Simulation summary

formula; space group; system; theory; remark; result
cubic C; Fd-3m; substitutional ruthenium, neutral charge state; HSE06 (partly with r2SCAN force constants) + T-matrix and Boltzmann transport; "the same calculation in r2SCAN missed its lab check; rough, as it's largely extrapolated to long waves; from a small supercell, whose images affect the defect strongly"; 300 K lattice thermal conductivity at a defect density of 1E21 cm-3 145 W m-1 K-1
zinc blende GeSi; -; lithium at an interstitial site, ordered structure, +1 charge state, defect concentration 1×10²⁰ cm⁻³, electron-phonon scattering neglected; HSE06 (partly with r2SCAN force constants) + T-matrix and Boltzmann transport; "the same calculation in r2SCAN missed its lab check on dopants that give free carriers; the real, disordered material conducts heat much less well"; κL (300 K, massless defect, IFC perturbation only) 110 W m-1 K-1
4H-SiC; -; substitutional zirconium on the carbon site, 4H structure, zirconium relaxes away from the quasi-cubic carbon site, net charge +2, 1 × 10^20 defects/cm^3, ignoring scattering by free carriers, mean over all directions; r2SCAN + T-matrix and Boltzmann transport; "this method missed its lab check on dopants that give free carriers; the defect's scattering is probably a little low"; κL (300 K, defect IFC perturbation only) 162 W m-1 K-1
α-Al2O3; R-3c; substitutional silver on the aluminum site, orientationally averaged, 1×10²⁰ cm⁻³ defects in the -2 charge state, Ag displaced from the lattice site on relaxation, without phonon–carrier scattering; HSE06 (partly with r2SCAN force constants) + T-matrix and Boltzmann transport; "the same calculation in r2SCAN missed its lab check on dopants that give free carriers; may not be converged in the phonon mesh"; phonon thermal conductivity at 300 K with the defect's mass mismatch but unchanged force constants 29.4 W m-1 K-1